Calculated properties

TiMoRu2 (Cmcm), on the lattice of TiTaRu2 by HISS → calculated energy band gap 0.0 eV
CsNaCdO2 (C2/m) by vdW-DF3-opt1 → calculated energy band gap 1.3 eV